Calculated properties

Task: estimate the r2SCAN meta-GGA result for In₆Ti₆PN₂ in C2/m.
Answer: average distance d_avg from N to the 6 nearest atoms 2.122 angstrom and average distance d_avg from P to the 6 nearest atoms 2.345 angstrom

Q: What does r2SCAN meta-GGA give for Y₈ON₃ in C222?
A: The average distance d_avg from N to the 6 nearest atoms is 2.427 angstrom.

Q: What does r2SCAN meta-GGA give for Mo₃Ta₃C₄N₂ in P2?
A: The average distance d_avg from N to the 6 nearest atoms is 2.217 angstrom and the average distance d_avg from C to the 6 nearest atoms is 2.218 angstrom.

Task: estimate the r2SCAN meta-GGA result for Sc₆ON₄ in C2/m.
Answer: average distance d_avg from N to the 6 nearest atoms 2.231 angstrom and average distance d_avg from O to the 6 nearest atoms 2.260 angstrom

Q: What does r2SCAN meta-GGA give for Ti6Al2PN in C2/m?
A: The average distance d_avg from N to the 6 nearest atoms is 2.099 angstrom and the average distance d_avg from P to the 6 nearest atoms is 2.348 angstrom.

Q: What does r2SCAN meta-GGA give for SnZrCa₂PN₃ in Pm?
A: The average distance d_avg from N to the 6 nearest atoms is 2.496 angstrom and the average distance d_avg from P to the 6 nearest atoms is 2.663 angstrom.

Q: What does r2SCAN meta-GGA give for Zr₆N₅O in C2/m?
A: The average distance d_avg from N to the 6 nearest atoms is 2.280 angstrom.

Task: estimate the r2SCAN meta-GGA result for Mo₃Ta₃C₅N in P2.
Answer: average distance d_avg from N to the 6 nearest atoms 2.227 angstrom and average distance d_avg from C to the 6 nearest atoms 2.223 angstrom